Calculated properties

r²SCAN gives Ca₃LaH₉ (space group P3̄m1) an energy above competing phases of 38 meV/atom.